| Compound | Space group | System | measured | Theory | Result |
|---|---|---|---|---|---|
| LiZrPtGa | F-43m | +4.5% biaxial strain in the (001) plane | - | PET-MAD-S 1.6 (machine-learned potential) | volume 16.3 Å3/atom |
| diniobium pentoxide | C2/m | - | Nb2O5 (phase not stated): band gap 3.4 eV (approximate) | LDA | computed VBM–CBM gap 2.56 eV |